DFT results

compound & space group & system & method & remark & result \\
\hline
AgSn & I4/m & (101) surface plane, thickness t = 8.9 Å & HSE12s & - & calculated band gap 0.00 eV \\
MoMnIrSi & F$\bar{4}$3m & (110) surface plane, thickness t = 8.4 Å & vdW-DF & doubtful & net moment 0.57 μB per atom \\
Sr$_{6}$Si$_{2}$SO & C2/m & - & PBEsol & - & shear modulus (Hill average) 18.54 GPa; Young's modulus (Hill average) 48.36 GPa; highest zone-centre vibration of the computed cell 315.3 cm⁻¹; Poisson's ratio (Hill average) 0.304; longitudinal speed of sound in a polycrystal 4.258 km/s; transverse speed of sound in a polycrystal 2.258 km/s \\
MgPtP & Pmc2$_{1}$ & O replacing P (site 1 of 2), 1 out of 8 & LDA & - & density of states within about 0.4 eV of the Fermi level 0.288 states/eV per atom \\
InSnCrF$_{6}$ & P3 & - & LDA+U & doubtful & hole mass (harmonic mean over directions) 3.257 m_e \\
Ru$_{2}$CuAl$_{3}$ & Cmmm & (010) surface plane, thickness t = 6.2 Å & r2SCAN & - & work function 4.78 eV \\
SrZnOTe & P63mc & neutral Zn-on-Sr antisite, 32-atom cell, from the pure elements & HSE06 & doubtful: it includes the strain energy of another functional's geometry & defect formation energy 4.14 eV \\
MoPt$_{2}$Cu & P4/mmm & - & EAM (force field) & - & lowest optical phonon at the zone centre (negative if imaginary) 71.83 cm⁻¹ \\